Neutral antisite Ge on the Sn sublattice (Ge_Sn) in SnSi5C4Ge2 in Pmm2, no. 25 (pure-element reservoirs, 48-atom supercell) was studied in HSE (remark: doubtful: it includes the strain energy of another functional's geometry), where its formation energy equals -0.70 eV. Within HSE, a neutral Si-site vacancy (V_Si) in BaCaGa2Si2 in P63/mmc, no. 194 (pure-element reservoirs, 36-atom supercell) (remark: doubtful: it includes the strain energy of another functional's geometry) is found to have a formation energy of 1.70 eV. Within PET-OMAD-S (machine-learned potential), a neutral Se-on-S antisite in TaW3S2Se6 in P-6m2 (48-atom cell, from the pure elements) (remark: doubtful: it includes the strain energy of another functional's geometry) is found to have a formation energy of 0.35 eV. A neutral Si-site vacancy (V_Si) (next to 4 Hf, 1 Nb and 4 Si) in HfTiNbSi6 in Cm, no. 8 (pure-element reservoirs, 36-atom supercell) was studied in GGA-PBEsol, where its formation energy equals 2.45 eV. Neutral antisite Pt on the S sublattice (Pt_S) in a sheet of PtS2 (36-site supercell, μ_S at the S-rich limit) was studied in r²SCAN, where its formation energy equals 3.40 eV. Within r²SCAN+D3(BJ)-ATM, a neutral Cd-on-Hg antisite (next to 4 S) in Cd5Hg2S6Se in Imm2 (28-atom cell, from the pure elements) (remark: doubtful: it includes the strain energy of another functional's geometry) is found to have a formation energy of -1.16 eV. A neutral Pd vacancy (site 1 of 4) in ZrPd9Sb2 in P4/mmm (24-atom cell, from the pure elements) was studied in SOGGA11, where its formation energy equals 1.84 eV. Within r²SCAN+D3(BJ)-ATM, a neutral Se-site vacancy (V_Se) (3-fold site) in orthorhombic Ga2Se3 in Imm2, no. 44 (45-site supercell, μ_Se at the Se-rich limit) (remark: doubtful: it includes the strain energy of another functional's geometry) is found to have a formation energy of 3.28 eV. Neutral interstitial Sn (Sn_i) in ScZrSnC in P-6m2, no. 187 (pure-element reservoirs, 32-atom supercell) was studied in r²SCAN, where its formation energy equals 4.08 eV. A neutral Ag-site vacancy (V_Ag) in Pd3AgCu2 in P4/mmm, no. 123 (pure-element reservoirs, 24-atom supercell) was studied in PET-OMat-S (machine-learned potential), where its formation energy equals 1.50 eV. Within r²SCAN+D4, a neutral As-site vacancy (V_As) (4-fold site) in Ca2AgCu4As3 in P-4m2, no. 115 (pure-element reservoirs, 30-atom supercell) is found to have a formation energy of 2.46 eV. Within GGA-PBEsol, neutral antisite Pd on the Sn sublattice (Pd_Sn) (site 2 of 2) in Pd15AuSn4 in P4/mmm, no. 123 (pure-element reservoirs, 40-atom supercell) is found to have a formation energy of 2.23 eV. Within OFR2, a neutral Ga-site vacancy (V_Ga) (5-fold site) in CaIrGa3 in I4mm, no. 107 (pure-element reservoirs, 25-atom supercell) (remark: doubtful: it includes the strain energy of another functional's geometry) is found to have a formation energy of 1.63 eV. A neutral Pd-site vacancy (V_Pd) in Ti2Pt2Pd in P4/mbm, no. 127 (pure-element reservoirs, 30-atom supercell) was studied in LDA (remark: doubtful: it includes the strain energy of another functional's geometry), where its formation energy equals 2.65 eV. Within r²SCAN+rVV10, a neutral Ge vacancy (next to 2 Co, 2 Ge, 2 Ni and 5 Si) in Co2Ni2Si3Ge5 in Cm (36-atom cell, from the pure elements) (remark: doubtful: it includes the strain energy of another functional's geometry) is found to have a formation energy of 1.35 eV. Within SevenNet-l3i5 (machine-learned potential), a neutral I-on-Sc antisite (6-fold site) in Sc7NiI12 in R-3 (40-atom cell, from the pure elements) is found to have a formation energy of 1.13 eV. Neutral antisite Mn on the Ge sublattice (Mn_Ge) (site 3 of 4) in ScMn6GaGe5 in P-6m2, no. 187 (pure-element reservoirs, 39-atom supercell) was studied in PET-OMat-S (machine-learned potential), where its formation energy equals 1.49 eV. Within GGA-PBEsol, neutral interstitial Zn (Zn_i) in Zr8ZnN4 in P-1, no. 2 (pure-element reservoirs, 26-atom supercell) (remark: doubtful: it relaxed to a cell whose proportions differ from the given one's by over 8%) is found to have a formation energy of 1.18 eV. Within r²SCAN-L, a neutral Cu interstitial defect (Cu_i) in Ga2AlBAs4 in Cm, no. 8 (pure-element reservoirs, 48-atom supercell) (remark: doubtful: it includes the strain energy of another functional's geometry) is found to have a formation energy of 1.91 eV. A neutral Y-site vacancy (V_Y) (next to 4 Cu and 4 Pd) in Y3PdCu2 in P4/mmm, no. 123 (pure-element reservoirs, 24-atom supercell) was studied in r²SCAN+SOC (remark: doubtful: it includes the strain energy of another functional's geometry), where its formation energy equals 2.20 eV. Within LDA, a neutral Mg-site vacancy (V_Mg) (next to 2 Ga and 10 Mg) in Mg14CrGa in P-6m2, no. 187 (pure-element reservoirs, 32-atom supercell) (remark: doubtful: it includes the strain energy of another functional's geometry) is found to have a formation energy of 0.92 eV. A neutral S-site vacancy (V_S) (site 2 of 2) in Pb7S4Se3 in C2/m, no. 12 (pure-element reservoirs, 42-atom supercell) was studied in GGA-PBEsol, where its formation energy equals 2.15 eV. A neutral Zr-site vacancy (V_Zr) in a sheet of ZrF4 (40-site supercell, μ_Zr at the Zr-rich limit) was studied in r²SCAN (remark: doubtful: it includes the strain energy of another functional's geometry), where its formation energy equals 23.00 eV. Within GGA-PBEsol, a neutral Co-site vacancy (V_Co) (site 2 of 3) in TiWCo4 in P-6m2, no. 187 (pure-element reservoirs, 36-atom supercell) is found to have a formation energy of 1.98 eV. Within HSE, a neutral Ge vacancy (next to 2 Hf, 3 Pd and 4 Sc) in Sc2HfPd3Ge3 in Amm2 (36-atom cell, from the pure elements) (remark: doubtful: it includes the strain energy of another functional's geometry) is found to have a formation energy of 3.01 eV. Within SevenNet-l3i5 (machine-learned potential), a neutral Mn vacancy in MnAu5Cu2 in Pbam (32-atom cell, from the pure elements) is found to have a formation energy of 0.49 eV. Within r²SCAN, neutral interstitial Au (Au_i) in CaNi4Au8 in C2/m, no. 12 (pure-element reservoirs, 26-atom supercell) (remark: doubtful: a label or description may not fit the structure that was computed) is found to have a formation energy of 2.19 eV. A neutral Ga vacancy (site 5 of 5) in InGa5N5Sb in P3m1 (36-atom cell, from the pure elements) was studied in HSE (remark: doubtful: it includes the strain energy of another functional's geometry), where its formation energy equals 6.19 eV. A neutral As-site vacancy (V_As) (site 1 of 2) in Sc6SbAs3S2 in P-1, no. 2 (pure-element reservoirs, 36-atom supercell) was studied in r²SCAN, where its formation energy equals 3.79 eV. A neutral Cl-site vacancy (V_Cl) (site 3 of 3) in ordered RuCl2.5I0.5 in Amm2, no. 38 (pure-element reservoirs, 32-atom supercell) was studied in rVV10, where its formation energy equals 2.57 eV. Within r²SCAN, a neutral Mn-site vacancy (V_Mn) in Na2MnNiO4 in P2/m, no. 10 (pure-element reservoirs, 32-atom supercell) is found to have a formation energy of 6.51 eV. A neutral Ge-site vacancy (V_Ge) (site 4 of 4) in Ge3C2 in I-4m2, no. 119 (50-site supercell, μ_Ge at the Ge-rich limit) was studied in LDA (remark: doubtful: it includes the strain energy of another functional's geometry), where its formation energy equals -4.03 eV.